Calculated properties

HfSi2 in C2/c, No. 15, Li_Si center (next to 4 Hf and 4 Si), 1 of 20 replaced
functional: HSE06 hybrid DFT
density of states within about 0.4 eV of the Fermi energy: 0.184 states/eV per atom

MgTi2Sn in P4/mmm
functional: HISS
density of states within about 0.4 eV of the Fermi energy: 0.551 states/eV per atom
modulus of rigidity (Hill average): 69.03 GPa
modulus of elasticity (Hill average): 168.4 GPa
stiffness matrix element C11: 166.3 GPa
stiffness matrix element C12: 71.09 GPa
stiffness matrix element C13: 68.31 GPa

RuCo2PtAl4 in Cmmm, neutral Pt-on-Ru antisite, 32-atom cell
functional: r2SCAN+rVV10
density of states within about 0.4 eV of the Fermi energy: 0.234 states/eV per atom
degree of spin polarisation around EF: 42.80 %
M_tot per cell: 3.974 μB
max. atomic spin moment ms: 0.959 μB

HfTaSn2S8 in C2/m, No. 12, Al_Sn center, 1 of 4 replaced
functional: rVV10
density of states within about 0.4 eV of the Fermi energy: 0.372 states/eV per atom

ZrCu4Al in F-43m
functional: optB88-vdW
density of states within about 0.4 eV of the Fermi energy: 0.585 states/eV per atom

SnO, N substituting for O in a sheet, 25% N
functional: r2SCAN meta-GGA
density of states within about 0.4 eV of the Fermi energy: 0.418 states/eV per atom

Co2AlSi2 in P-3m1, No. 164, Ir_Al center, 1 of 6 replaced
functional: HSE06 hybrid DFT
density of states within about 0.4 eV of the Fermi energy: 0.258 states/eV per atom

Ba2Ag3ZnAl4 in P-4m2
functional: rev-vdW-DF2
density of states within about 0.4 eV of the Fermi energy: 0.620 states/eV per atom

PdSe2 in Pa-3, Sb substituting for Pd, 1 in 8
functional: HSE06 hybrid DFT
density of states within about 0.4 eV of the Fermi energy: 0.420 states/eV per atom

ZnSn2 in Fm-3m, No. 225, Li_Zn center, 1 of 8 replaced
functional: r2SCAN meta-GGA
remark: doubtful
density of states within about 0.4 eV of the Fermi energy: 0.306 states/eV per atom

Fe4Pd5 in I4/mmm
functional: r2SCAN meta-GGA
density of states within about 0.4 eV of the Fermi energy: 0.817 states/eV per atom
degree of spin polarisation around EF: -66.80 %
max. atomic spin moment ms: 3.311 μB

LaCu4Al8 in C2/m, No. 12
functional: mBEEF
density of states within about 0.4 eV of the Fermi energy: 0.280 states/eV per atom

WS2O in P6/mmm
functional: r2SCAN meta-GGA
density of states within about 0.4 eV of the Fermi energy: 0.346 states/eV per atom

δ′-Ti2N in I41/amd, No. 141, Y_Ti center, 1 of 20 replaced
functional: DFT (PBEsol)
density of states within about 0.4 eV of the Fermi energy: 0.505 states/eV per atom

HfTaNb in Cm, No. 8
functional: r2SCAN meta-GGA
density of states within about 0.4 eV of the Fermi energy: 1.191 states/eV per atom

Ta4InC2As in P-6m2, No. 187, neutral In_As center, 32-atom supercell
functional: r2SCAN+SOC
density of states within about 0.4 eV of the Fermi energy: 0.344 states/eV per atom

AuIn in P63/mmc, No. 194
functional: vdW-DF-cx
density of states within about 0.4 eV of the Fermi energy: 0.407 states/eV per atom

Sc4Ir2In in R-3m, No. 166, neutral V_In center, 49-atom supercell
functional: r2SCAN meta-GGA
density of states within about 0.4 eV of the Fermi energy: 0.613 states/eV per atom

Ca2ZnGa4Al3 in C222, No. 21, Au_Ga center (site 2 of 3), 1 of 12 replaced
functional: HSE06 hybrid DFT
density of states within about 0.4 eV of the Fermi energy: 0.184 states/eV per atom

Zr3RuRh2 in P-3m1, No. 164, Sc_Zr center (next to 5 Rh and 3 Ru), 1 of 18 replaced
functional: r2SCAN meta-GGA
density of states within about 0.4 eV of the Fermi energy: 0.801 states/eV per atom

Ge3C2 in Imm2, neutral C vacancy (site 2 of 2), 30-atom cell
functional: HSE03
density of states within about 0.4 eV of the Fermi energy: 0.116 states/eV per atom

rocksalt InSe in Fm-3m, No. 225, vanadium-for-indium substitution, 25% V substitution
functional: SCAN
density of states within about 0.4 eV of the Fermi energy: 0.431 states/eV per atom
degree of spin polarisation around EF: 18.19 %
M_tot per cell: 2.933 μB
max. atomic spin moment ms: 2.658 μB

RhCo3Al4 in P4/mmm, No. 123
functional: BEEF-vdW
density of states within about 0.4 eV of the Fermi energy: 0.478 states/eV per atom

ZrCuAl(11-20) surface in P-6m2, No. 187, 6.3-Å-thick slab
functional: r2SCAN meta-GGA
density of states within about 0.4 eV of the Fermi energy: 0.815 states/eV per atom